Calculated properties

r2SCAN+rVV10 run on freestanding (100)-oriented ZrO₂ thin film 6 cation layers thick, cut from the ferroelectric orthorhombic Pca2_1 phase, polar axis c, 1×2 cell, bare, doped with 1 Si for Zr per 51 Å² cell, dopants in the middle layers (remark: not checked against measurements; includes the doped film's leaving its phase) finished: effective coordination number averaged over Si sites = 4.0, average bond length around silicon = 1.669 Å, avg. Si partial charge (Bader) = 3.20 e, bond-vector change averaged over bonds far from the dopants = 0.27 Å